compound & symmetry & method & formation energy per atom [eV per atom] \\
\hline
InGaSc$_2$N$_4$ & R3m & DFT (PBEsol) & -0.94 \\
MgCd$_3$S$_2$Se$_2$ & R3m & WC & -0.79 \\